Simulation summary

We ran r2SCAN+rVV10 on substitutional silicon on the tellurium site (Si_Te) in Mg3CdTe4 (space group P-43m) (alloy with ordered site occupancies) and found that its Bader charge on Si for defect charge state q = +4 is 0.29 e, its Bader charge on Si for defect charge state q = +2 is 0.07 e, its Bader charge on Si for defect charge state q = 0 is -1.15 e, its Bader charge on Si for defect charge state q = -1 is -1.55 e and its Bader charge on Si for defect charge state q = -2 is -1.91 e.